Calculated properties

| formula | space group | case | functional | remark | result |
|---|---|---|---|---|---|
| hexagonal lanthanum oxide | - | strontium-hafnium pair (Sr_La–Hf_La), charge +1, spin 1/2, about C1 symmetry, nucleus: Sr with 6 O at 2.41 to 2.76 Å, part of the defect, 5.46 Å from the atom with the most spin | r2SCAN on HSE06 geometries | a lower, rearranged state exists | CQ(⁸⁷Sr) 80.6 MHz; ∫(ρ↑ − ρ↓) dV over the atom's Voronoi cell 0.000 electrons |
| HZO (HfZrO4) | Pc, no. 7 | hydrogen-strontium pair (H_i–Sr_Hf), polar orthorhombic phase, Hf and Zr in alternate (001) planes, charge 0, spin 1/2, about C1 symmetry, nucleus: Sr with 8 O at 2.30 to 3.03 Å and 1 H at 2.81 Å, part of the defect, 2.32 Å from the atom with the most spin | PBEsol on HSE06 geometries | this charge is never the stable one | CQ(⁸⁷Sr) -46.6 MHz; ∫(ρ↑ − ρ↓) dV over the atom's Voronoi cell 0.022 electrons |
| baddeleyite (zirconia) | - | strontium-chlorine pair (Sr_Zr–Cl_O), charge -2, spin 1/2, on the O site with 3 Zr at a mean 2.09 Å, about C1 symmetry, nucleus: Sr with 6 O at 2.28 to 2.52 Å and 1 Cl at 2.74 Å, part of the defect, 3.64 Å from the atom with the most spin | PBEsol on HSE06 geometries | - | CQ(⁸⁷Sr) 54.4 MHz; ∫(ρ↑ − ρ↓) dV over the atom's Voronoi cell 0.001 electrons |
| tetragonal strontium titanate | I4/mcm, no. 140 | magnesium-fluorine pair (Mg_Ti–F_O), charge 0, spin 1/2, on the O site with 4 Sr and 2 Ti at a mean 2.49 Å, about C1 symmetry, nucleus: Sr with 11 O at 2.61 to 2.92 Å and 1 F at 2.97 Å, 2.72 Å from the atom with the most spin | DD-PBE0 on HSE06 geometries | this charge is never the stable one; some of the distortion may be the host's own | CQ(⁸⁷Sr) -11.6 MHz; ∫(ρ↑ − ρ↓) dV over the atom's Voronoi cell -0.002 electrons |
| beta-gallium oxide | C2/m, no. 12 | strontium-for-gallium substitution (Sr_Ga), charge +1, spin 1, on the Ga site with 6 O at a mean 2.00 Å, about Cs symmetry, nucleus: Sr with 7 O at 2.25 to 2.87 Å, part of the defect, 2.39 Å from the atom with the most spin | HSE06 | a lower, rearranged state exists | CQ(⁸⁷Sr) -82.9 MHz; EFG asymmetry parameter η 0.02; ∫(ρ↑ − ρ↓) dV over the atom's Voronoi cell 0.020 electrons; integrated s spin density inside the atomic PAW sphere 0.003 electrons; p-orbital spin population in the atom's PAW sphere 0.014 electrons; atomic d spin population ρd (PAW sphere) 0.009 electrons |